Computed values

We ran DFT-PBEsol on lanthanum yttrium aluminum oxide (LaYAl2O6) (I-42m) (under uniaxial strain of +1.6% in the [100] direction) and found that its lattice constant c is 7.501 Å, its density is 5.966 g/cm³, its mean distance to the nearest neighbour is 1.992 Å, its shortest distance from Y to its first shell of neighbours is 2.329 Å, its longest distance from Y to its first shell of neighbours is 2.671 Å and its mean transverse strain is -0.341 %.

When thallium ruthenium fluoride (Tl3RuF6) (Fm-3m) is calculated with DFT-PBE, the lattice constant a is 9.262 Å, the density is 6.924 g/cm³ and the mean distance to the nearest neighbour is 2.326 Å.

We ran PBE+D3(BJ) on cadmium chloride (CdCl2) (R-3m) (remark: doubtful) and found that its hole mass (harmonic mean over directions) is 1.348 m_e.

We ran PET-MAD-S 1.6+D3(BJ) (machine-learned potential) on ordered Mo0.5W0.5SSe (P-6m2) and found that its volume is 19.2 Å³ per atom.

When ordered Hf0.5Zr0.5O2 (P-4m2) (-1.5% (100) biaxial strain) is calculated with LAK, the energy relative to the unstrained cell is 5.192 meV/atom and the mean in-plane stress, positive in tension is -4.490 GPa.

We ran DFT-PBE on magnesium cobalt germanide (MgCo6Ge6) (P6/mmm) and found that its energy of formation is -0.22 eV per atom.

When intermetallic PdNi6Cu2Sn3 (P-3m1) (external pressure of 3 GPa) is calculated with DFT-PBEsol, the change in volume is -1.623 %.

When intermetallic CoPd3Cu2Sn6 (P-3m1) (under uniaxial strain of -1% in the [0001] direction) is calculated with DFT-PBEsol, the energy relative to the unstrained cell is 0.562 meV/atom and the uniaxial stress, positive in tension is -1.244 GPa.

When intermetallic CoAu2InSn (P3m1) is calculated with DFT-PBE, the density is 10.88 g/cm³, the mean distance to the nearest neighbour is 2.753 Å, the lattice constant a is 4.501 Å, the lattice constant c is 5.972 Å and the mean distance from the Sn site to its 11 nearest neighbours is 3.092 Å.

When intermetallic FePd (R-3m) is calculated with EAM (force field), the volume is 13.3 Å³ per atom.

When K2Bi2Mn2O7 (P-3m1) is calculated with PBE+U, the largest spin moment on one atom is 3.980 μB.

We ran Stillinger-Weber (force field) on Cd3STe2 (Cm) ((001) biaxial strain, ε∥ = +2.4%, ε⊥ = 0) and found that its energy relative to the unstrained cell is 12.05 meV/atom and its mean in-plane stress, positive in tension is 2.519 GPa.